compound, symmetry, theory, result
Mn₂BaO₄, Pbcn, "r²SCAN+U, Reuss's bound at 300 K", Reuss bulk modulus at 300 K by r2SCAN+U 82.5 GPa
ordered CuAlTe₁.₅Se₀.₅, C2, DFT (r2SCAN), lattice thermal conductivity in its best direction at 300 K by the Boltzmann equation in r2SCAN 8.12 W/(m K)